Computed values

We ran r²SCAN on La(SeO3)F (space group P-1) and found that its mean net atomic charge of La from Bader analysis is 2.32 e, its mean net atomic charge of Se from Bader analysis is 2.09 e, its mean net atomic charge of O from Bader analysis is -1.20 e and its mean net atomic charge of F from Bader analysis is -0.80 e. We ran r2SCAN+rVV10 on alpha-Rb2Te (space group Pnma) and found that its mean net atomic charge of Rb from Bader analysis is 0.75 e and its mean net atomic charge of Te from Bader analysis is -1.50 e.